Simulation summary

Sc2InAlN4 (space group R-3m), ε_[0001] = +2%, uniaxial by PET-MAD-S 1.6 (machine-learned potential) → strain energy 5.575 meV atom⁻¹, uniaxial stress (tension positive) 8.179 GPa
fluorite-type SrCl2 (space group Fm-3m), ε_[110] = -2.4%, uniaxial by MACE-MPA-0+D3(BJ) (machine-learned potential) → strain energy 1.669 meV atom⁻¹, uniaxial stress (tension positive) -0.778 GPa